{"compound": "Ta2Si", "space_group": "I4/mcm", "method": "PBEsol", "formation energy from the elements [eV per atom]": -0.60, "measured": "formation enthalpy = -127 kJ/mol (298 K)"}